Computed values

With r²SCAN+rVV10, we obtain for CoNb2O6 [Pbcn] a spin moment per Co atom of 2.54 μ_B.
With PBE0, we obtain for orthorhombic Ba₂SmInTe₅ [Cmc2₁, #36] (remark: 4f levels left out) a calculated E_gap of 2.04 eV.